Within PBEsol, YPtAlGe (Cmcm) (on the lattice of LaPtAlGe) is found to have a mean nearest-neighbour distance of 2.667 Å and a mean Y-site bond distance (CN = 14) of 3.312 Å.

Within PBEsol, UPt2In (I4/mmm) (+3% biaxial strain in the (001) plane, other dimensions held) is found to have a mean nearest-neighbour distance of 2.976 Å, a min. U–1NN distance of 2.976 Å and a longest U–neighbour distance in the first coordination sphere of 2.976 Å.

BaSrPbF6 (Imm2) (+2% uniaxial strain along [100], other dimensions held) was studied in HSE06, where its mean nearest-neighbour distance equals 2.547 Å, its min. Sr–1NN distance equals 2.527 Å and its longest Sr–neighbour distance in the first coordination sphere equals 2.599 Å.

ErPdAs (F-43m) (on the lattice of ErPdSb) was studied in PBEsol, where its mean nearest-neighbour distance equals 2.820 Å and its mean As-site bond distance (CN = 4) equals 2.820 Å.

CrPSiO (Pmc21) (spins up-up-down-down) was studied in PBEsol, where its mean nearest-neighbour distance equals 1.977 Å.

VCo6Ge (P4/mmm) (-1.5% biaxial strain in the (001) plane, other dimensions held) was studied in PBEsol, where its mean nearest-neighbour distance equals 2.433 Å, its min. Co–1NN distance equals 2.427 Å and its longest Co–neighbour distance in the first coordination sphere equals 2.474 Å.

Within r2SCAN, Mo3S4 (R-3) (-2.25% uniaxial strain along [1-100], other dimensions held) is found to have a mean nearest-neighbour distance of 2.409 Å, a min. S–1NN distance of 2.405 Å and a longest S–neighbour distance in the first coordination sphere of 2.455 Å.

Bi2Si3O9 (P63/m) (+2.4% uniaxial strain along [1-100], other dimensions held) was studied in r2SCAN, where its mean nearest-neighbour distance equals 1.697 Å, its min. Si–1NN distance equals 1.614 Å and its longest Si–neighbour distance in the first coordination sphere equals 1.652 Å.

Sc3HfN4 (Cmmm) (-3% uniaxial strain along [001], other dimensions held) was studied in r2SCAN, where its mean nearest-neighbour distance equals 2.215 Å, its min. N–1NN distance equals 2.200 Å and its longest N–neighbour distance in the first coordination sphere equals 2.283 Å.

Within HSE06+D3, CH6BF4N3 (R3m) (at 1 GPa) is found to have a mean nearest-neighbour distance of 1.159 Å, a min. B–1NN distance of 1.384 Å and a longest B–neighbour distance in the first coordination sphere of 1.407 Å.

TiVO4 (I41md) (+2% uniaxial strain along [100], other dimensions held) was studied in r2SCAN, where its mean nearest-neighbour distance equals 1.855 Å, its min. V–1NN distance equals 1.820 Å and its longest V–neighbour distance in the first coordination sphere equals 2.056 Å.

Within HSE06, Au2InAsSe4 (I-4) (on the lattice of Au2GaAsSe4) is found to have a mean nearest-neighbour distance of 2.563 Å and a mean In-site bond distance (CN = 4) of 2.575 Å.

CrPdP (P-62m) (spins 120° order) was studied in PBEsol, where its mean nearest-neighbour distance equals 2.401 Å.

InF3 (R-3c) (+1.5% biaxial strain in the (0001) plane, other dimensions held) was studied in PBEsol, where its mean nearest-neighbour distance equals 2.085 Å, its min. In–1NN distance equals 2.085 Å and its longest In–neighbour distance in the first coordination sphere equals 2.085 Å.

Fe3Ni7 (C2/m) (+4.5% biaxial strain in the (001) plane, other dimensions held) was studied in r2SCAN, where its mean nearest-neighbour distance equals 2.478 Å, its min. Fe–1NN distance equals 2.469 Å and its longest Fe–neighbour distance in the first coordination sphere equals 2.732 Å.

Within HSE06, La3Al15Zr5O37 (Cc) (on the lattice of La3Al15Ti5O37) is found to have a mean nearest-neighbour distance of 1.840 Å and a mean radius of the first coordination shell around the zirconium site of 2.067 Å.